Computed values

We ran AM05 on a (110) slab of Nb2W2Mo (space group Fmm2) (thickness t = 6.5 Å) and found that its work function φ is 3.54 eV.